Computed values

Na2Cu(SO4)2·2H2O in P21/c, no. 14 / r2SCAN+U / zz component of the Na electric-field-gradient tensor in its principal axis system: -0.64 ×10²¹ V/m² / EFG asymmetry parameter η at the Na site: 0.77 / Na quadrupolar coupling constant CQ (absolute value): 1.61 MHz / max. NQR freq. (Na): 0.883 MHz / zz component of the Cu electric-field-gradient tensor in its principal axis system: -19.2 ×10²¹ V/m² / EFG asymmetry parameter η at the Cu site: 0.14
BaCu2F6 (barium copper fluoride) in C2/m, no. 12 / r2SCAN+U / zz component of the Ba electric-field-gradient tensor in its principal axis system: -7.92 ×10²¹ V/m² / EFG asymmetry parameter η at the Ba site: 0.50 / Ba quadrupolar coupling constant CQ (absolute value): 45.2 MHz / max. NQR freq. (Ba): 23.5 MHz / zz component of the Cu electric-field-gradient tensor in its principal axis system: -24.4 ×10²¹ V/m² / EFG asymmetry parameter η at the Cu site: 0.01
MgRh2P (magnesium rhodium phosphide) in Pnma, no. 62 / r2SCAN / zz component of the Mg electric-field-gradient tensor in its principal axis system: -1.09 ×10²¹ V/m² / EFG asymmetry parameter η at the Mg site: 0.54 / Mg quadrupolar coupling constant CQ (absolute value): 5.23 MHz / max. NQR freq. (Mg): 1.49 MHz / zz component of the Rh electric-field-gradient tensor in its principal axis system: 2.90 ×10²¹ V/m² / EFG asymmetry parameter η at the Rh site: 0.33
ScCu2In in P63/mmc / r2SCAN / zz component of the Sc electric-field-gradient tensor in its principal axis system: -1.32 ×10²¹ V/m² / EFG asymmetry parameter η at the Sc site: 0.00 / Sc quadrupolar coupling constant CQ (absolute value): 7.01 MHz / max. NQR freq. (Sc): 1.50 MHz / zz component of the Cu electric-field-gradient tensor in its principal axis system: -1.71 ×10²¹ V/m² / EFG asymmetry parameter η at the Cu site: 0.00
BiMg4SbN in Cmcm, no. 63 / r2SCAN / zz component of the Bi electric-field-gradient tensor in its principal axis system: -8.13 ×10²¹ V/m² / EFG asymmetry parameter η at the Bi site: 0.78 / Bi quadrupolar coupling constant CQ (absolute value): 83.0 MHz / max. NQR freq. (Bi): 13.1 MHz / zz component of the Sb electric-field-gradient tensor in its principal axis system: -3.52 ×10²¹ V/m² / EFG asymmetry parameter η at the Sb site: 0.63
La2NiIr3Ge4 in P-4m2 / r2SCAN / zz component of the La electric-field-gradient tensor in its principal axis system: 6.01 ×10²¹ V/m² / EFG asymmetry parameter η at the La site: 0.53 / La quadrupolar coupling constant CQ (absolute value): 29.9 MHz / max. NQR freq. (La): 6.22 MHz / zz component of the Ni electric-field-gradient tensor in its principal axis system: -4.36 ×10²¹ V/m² / EFG asymmetry parameter η at the Ni site: 0.00
Sr2CuPdO5 (strontium copper palladium oxide) in Cmc21, no. 36 / r2SCAN+U / zz component of the Cu electric-field-gradient tensor in its principal axis system: 7.19 ×10²¹ V/m² / EFG asymmetry parameter η at the Cu site: 0.88 / Cu quadrupolar coupling constant CQ (absolute value): 38.2 MHz / max. NQR freq. (Cu): 21.5 MHz
C14H18Cl2N2S2 in P21/c, no. 14 / r2SCAN+rVV10 / zz component of the N electric-field-gradient tensor in its principal axis system: 2.27 ×10²¹ V/m² / EFG asymmetry parameter η at the N site: 0.44 / N quadrupolar coupling constant CQ (absolute value): 1.12 MHz / max. NQR freq. (N): 0.967 MHz / zz component of the S electric-field-gradient tensor in its principal axis system: -26.8 ×10²¹ V/m² / EFG asymmetry parameter η at the S site: 0.62
Sr8Bi4OF2 in I4/mmm / r2SCAN+rVV10 / zz component of the O electric-field-gradient tensor in its principal axis system: 4.54 ×10²¹ V/m² / EFG asymmetry parameter η at the O site: 0.00 / O quadrupolar coupling constant CQ (absolute value): 2.81 MHz / max. NQR freq. (O): 0.843 MHz / zz component of the F electric-field-gradient tensor in its principal axis system: -2.74 ×10²¹ V/m² / EFG asymmetry parameter η at the F site: 0.00
Rb2HfMoN4 (rubidium hafnium molybdenum nitride) in I-4, no. 82 / r2SCAN / zz component of the Hf electric-field-gradient tensor in its principal axis system: 7.56 ×10²¹ V/m² / EFG asymmetry parameter η at the Hf site: 0.00 / Hf quadrupolar coupling constant CQ (absolute value): 616 MHz / max. NQR freq. (Hf): 132 MHz / zz component of the Mo electric-field-gradient tensor in its principal axis system: 1.87 ×10²¹ V/m² / EFG asymmetry parameter η at the Mo site: 0.00
K2TeCl4 in I4/mmm, no. 139 / r2SCAN+rVV10 / zz component of the Cl electric-field-gradient tensor in its principal axis system: 13.7 ×10²¹ V/m² / EFG asymmetry parameter η at the Cl site: 0.29 / Cl quadrupolar coupling constant CQ (absolute value): 27.1 MHz / max. NQR freq. (Cl): 13.7 MHz
Na3BiO4 in P2/c / r2SCAN / zz component of the Bi electric-field-gradient tensor in its principal axis system: 19.6 ×10²¹ V/m² / EFG asymmetry parameter η at the Bi site: 0.51 / Bi quadrupolar coupling constant CQ (absolute value): 200 MHz / max. NQR freq. (Bi): 32.6 MHz